{"formula": "subsurface interstitial S under the Al/Sc-terminated Al3Sc(111) surface", "case": "1.1 S atoms/nm², most stable site 2.15 to 4.3 Å deep", "xc": "rev-vdW-DF2", "remark": "metastable, as a structure with a displaced host atom lies over 1 eV lower", "lowest of the three vibrational frequencies of S (host atoms fixed) [cm^-1]": 225, "wavenumber ν̃ of the second highest of three localised sulfur vibrations in a static lattice [cm^-1]": 242, "S vibrational frequency (highest of three modes, frozen lattice) [cm^-1]": 327}